C14H10N4O6 in P21/c | r2SCAN+rVV10 | ⟨V_Bader⟩(C) 9.9 Å³ | ⟨V_Bader⟩(H) 5.1 Å³ | ⟨V_Bader⟩(O) 15.8 Å³ | ⟨V_Bader⟩(N) 9.3 Å³
K3TlAc2O6 in C2/m | DFT (r2SCAN) | m_e* 0.55 m_e
Rb3Ce2YS6 in C2/m | r2SCAN+rVV10 | total magnetic moment per atom 0.2 Bohr magnetons per atom
NbNi4Pt in F-43m | r2SCAN + SOC | spin-only magnetisation 0.17 T
Ge3SeS2 in P21/m | r2SCAN+rVV10 | energy spacing of the two uppermost valence bands 0.19 eV
Hg11Ga4As4Br16 in C2/m | r2SCAN+rVV10 | occupied As 4s band center relative to the valence band maximum -10.66 eV | number of 4p electrons per arsenic atom in filled states 4.1 | occupied As 4p band center relative to the valence band maximum -2.37 eV | number of 4p electrons per bromine atom in filled states 5.4 | occupied Br 4p band center relative to the valence band maximum -2.15 eV
LaNiSi2 in Cmcm | DFT (r2SCAN) | average Bader charge of La 1.48 e | average Bader charge of Ni -0.72 e | average Bader charge of Si -0.38 e
YNi2B in P6222 | DFT (r2SCAN) | average Bader charge of Y 1.69 e | average Bader charge of Ni -0.54 e | average Bader charge of B -0.60 e